amorphous Sb53Te28S19 by r2SCAN with HSE06's shift (remark: a learned potential made the glass) -> refractive index at a wavelength of 1550 nm 4.759
amorphous Zn38Ga37In25 oxide by r²SCAN (remark: a learned potential made the glass) -> static dielectric constant 13.189